Simulation summary

We ran PBEsol on scandium on the calcium site (Sc_Ca) (8-fold site) in C3 Ca3 Cl2 (space group Cmcm, orthorhombic) (1 in 12) and found that its net spin moment of the cell is 1 μB and its largest spin moment on one atom is 0.250 μB.

When silicon on the aluminum site (Si_Al) in Ru-Ni-Ga-Al compound RuNiGaAl (space group Pmmm, orthorhombic) (1 in 8) is calculated with PBEsol, the substitution energy is 0.38 eV.

When the Sr-Mg-Al compound SrMgAl3 (space group I-4m2, tetragonal) is calculated with r²SCAN-L, the density of states within about 0.4 eV of the Fermi level is 0.293 states/eV per atom.

We ran r2SCAN on the (100) face of Mn-Fe compound Mn3Fe4 (space group I4mm, tetragonal) (3.7 Å film) and found that its net moment is 3.21 μB/atom.

We ran r2SCAN on the Y-Fe-Al-Sn compound Y3FeAl3Sn2 (space group P-62m, hexagonal) and found that its density of states within about 0.2 eV of the Fermi level is 0.305 states/eV per atom.

When the (100) face of Ba-Au-Ga compound BaAu2Ga2 (space group I4/mmm, tetragonal) (6.8 Å film) is calculated with WC, the density of states within about 0.2 eV of the Fermi level is 0.523 states/eV per atom.

We ran HSE06 on the (110) face of Pt-Sn compound Pt4Sn (space group I4/m, tetragonal) (8.9 Å film) and found that its calculated band gap is 0.00 eV.

When iron palladium phosphide (FePdP) (space group P4/nmm, tetragonal) is calculated with SevenNet-l3i5 (machine-learned potential), the energy of formation is -0.60 eV/atom.

When a neutral C interstitial in CuMn2Ge2 (space group Pmma) (30-atom cell, from the pure elements) is calculated with BEEF-vdW (remark: doubtful: it includes the strain energy of another functional's geometry), the defect formation energy is 2.14 eV.

When the (001) face of strontium iridium silicide (SrIrSi) (space group P2_13, cubic) (6.4 Å film) is calculated with LDA, the work function is 2.96 eV.

We ran r2SCAN on cadmium on the tin site (Cd_Sn) (site 2 of 3) in Mg-Pd-Sn compound Mg4Pd2Sn5 (space group P2/m, monoclinic) (1 in 15) and found that its density of states within about 0.4 eV of the Fermi level is 0.321 states/eV per atom.

When the (10-11) surface of RhCo4 (space group R-3m) (4.4 Å film) is calculated with r2SCAN, the work function is 4.62 eV.

When the La-Y-Al compound LaYAl2 (space group I4/mmm, tetragonal) is calculated with revTPSS, the calculated band gap is 0.00 eV.

When Cs2MgCdSb2 (space group P-4m2) is calculated with PET-OMat-S (machine-learned potential), the volume is 37.8 Å³/atom.

When a neutral C interstitial in Hf5Ge3N (space group P63/mcm) (36-atom cell, from the pure elements) is calculated with r²SCAN+SOC (remark: doubtful: it includes the strain energy of another functional's geometry), the defect formation energy is 1.81 eV.

When the neutral palladium self-interstitial (Pd_i) in palladium bismuth sulfide (Pd3Bi2S2) (space group I2_13, cubic) (28-atom cell) is calculated with vdW-DF2, the density of states within about 0.4 eV of the Fermi level is 0.292 states/eV per atom.

We ran HSE06 on As substituting for S (site 2 of 2) in a sheet of ZrS2I2 (1 in 12) and found that its ionization energy is 6.03 eV.

When lanthanum indium nitride (La9In3N2) (space group P-3m1, trigonal) is calculated with optB88-vdW, the density of states within about 0.4 eV of the Fermi level is 0.838 states/eV per atom.

When the (100) face of terbium rhodium germanide (TbRh2Ge2) (space group I4/mmm, tetragonal) (6.1 Å film) is calculated with MACE-MPA-0 (machine-learned potential), the surface energy is 1.39 J/m2.

When indium on the zinc site (In_Zn) (next to 4 S) in ordered Mg0.5Zn0.5S0.75Se0.25 (space group R3m, rhombohedral) (1 in 8) is calculated with PET-OMat-S (machine-learned potential), the substitution energy is 1.10 eV.

When the Mg-Pt-Al compound Mg2Pt3Al (space group Cmmm, orthorhombic) is calculated with HSE06, the calculated band gap is 0.00 eV.

When silicon on the phosphorus site (Si_P) (site 4 of 7) in indium gallium phosphide (In3Ga4P7) (space group R3m, rhombohedral) (4.76% Si) is calculated with HSE06, the calculated widest gap near the Fermi level is 1.450 eV and the calculated gap between filled and empty levels is 0.000 eV.

We ran vdW-DF-C09 on strontium diphosphate(110) surface (space group C2/m, monoclinic) (17.0 Å film) and found that its ionization energy is 5.11 eV.

When cubic perovskite strontium ferrate(IV) is calculated with PBEsol+DMFT, the largest lasting moment of a d shell in the paramagnet is 3.706 μB and the largest instantaneous moment of a d shell is 3.873 μB.